Computed values

Compound  System  Method  Remark  Defect formation energy (DFE) at the electrode's EF, w.r.t. La(dhcp) and Hf(hcp) [eV]
La on Hf's site in a stack of amorphous HfO2 between TiN(001) electrodes with 5.2 more O per nm²  9.5 Å from the electrode's outer plane at interface 2, in the amorphous HfO2, at a site bonded to 7 O, 8.6×10¹³ per cm²  r2SCAN  one site in one model; includes a wider rearrangement of the stack; not checked against measurements  0.73